InGaZnO4 (amorphous), O atom (bonded to 1 In and 2 Ga; 3.13 Å from the defect) at an O vacancy (charge +2; the missing O was bonded to 2 Ga and 1 Zn; nearest metals Ga at 1.6 Å, Zn at 1.9 Å, Zn at 2.5 Å, Ga at 2.8 Å and Zn at 3.1 Å) / r²SCAN (remark: not checked against measurements; a learned potential made the glass; includes a lasting rearrangement of the glass; without the cell's charged background, about 0.2 eV higher per unit of positive charge; with the core hole its sign may differ) / O 1s XPS binding energy shift (initial-state approximation) referenced to the mean of all O sites in the defect-free film: 0.00 eV / defect-induced initial-state shift in the O 1s binding energy of the same atom: 0.24 eV
bare Ru(0001) slab, reaction [CH3S]* + HfCp(NMe2)3 → NMe2* + [CH3S]Hf(C5H5)(NMe2)2 (HfCp(NMe2)3 = (cyclopentadienyl)tris(dimethylamido)hafnium) at a full inhibitor layer of methanethiol (bound by MeSH → CH3S* + ½ H2; 6.3 per nm²), A = 1.57 nm², P = 10 Pa / transition-state theory on r2SCAN+rVV10 (remark: not checked against measurements; from a constrained structure, not a true saddle; with estimated vibrations) / log10 of the prefactor of the reaction from the adsorbed state in s⁻¹ at 250 °C: 8.4 / log10 of the forward rate constant from the adsorbed state (s⁻¹) at 250 °C: -20.0
IrAl(110)/Pca2_1-Hf0.5Zr0.5O2(001)/IrAl(110) heterostructure under short-circuit boundary conditions, 8 cation planes thick, ordered alloy, CsCl-type IrAl strained to fit the film, abrupt single-domain model, polarization counted from cubic fluorite, polarized from bottom to top, with one O vacancy in the outermost layer at the top interface, one per 79 Å², neutral cell / r2SCAN+rVV10 (remark: not checked against measurements) / energy of vacancy formation (uncorrected, O2 reservoir at 0 K): 3.92 eV / ΔNe (Bader, defect to bottom electrode's own atoms): 0.02 / defect-induced Bader electron gain of the top electrode's own atoms: 0.90
Re_4 on single-layer WSe2, lowest-lying isomer found, unreacted with the support / HSE06+D3(BJ)//r2SCAN+rVV10 (remark: the same calculation in r2SCAN+rVV10 missed its lab check) / cluster binding energy per atom with respect to atoms in vacuum (> 0 if bound): 3.37 eV